Calculated properties

| compound | space group | case | method | result |
|---|---|---|---|---|
| In2PSb | R3m | - | PET-MAD-S 1.6 (machine-learned potential) | arithmetic mean of the Voigt and Reuss shear moduli 23.23 GPa; Young's modulus (Voigt–Reuss–Hill average) 60.58 GPa; C11 84.71 GPa; C12 34.43 GPa; C13 31.93 GPa; C33 97.77 GPa |
| rhombohedral MgHgZn3S5 | No. 160 | - | HSE06 | computed bandgap energy 1.95 eV |
| SnSSe | P3m1 | +2.4% biaxial strain in the (0001) plane | rev-vdW-DF2 | energy relative to the unstrained structure 9.842 meV/atom; avg. in-plane stress (+ = tension) 2.592 GPa |
| orthorhombic IrNiCu2Al4 | No. 47 | - | PBEsol | computed bandgap energy 0.00 eV |
| cubic Mn3RhN | No. 221 | P = 12 GPa | r2SCAN | density of states within about 0.2 eV of the Fermi energy 1.212 states/eV per atom |
| Ba2LaCu3O7 | Pmmm | +1.6% biaxial strain in the (001) plane, other dimensions held | WC | computed bandgap energy 0.00 eV |
| dhcp gold | - | - | PBEsol | density of states within about 0.2 eV of the Fermi energy 0.296 states/eV per atom |
| trigonal GeVCSn | No. 156 | - | PBEsol | mean atomic volume 17.7 Å³/atom |